crystal; space group; case; method; theoretical max. energy gap near EF [eV]; theoretical energy gap between occupied and unoccupied states [eV]
Cd3Zn3SSe5; P3m1; Cd-site Ga (site 3 of 3), sublattice concentration 1/9; TASK; 1.864; 0.000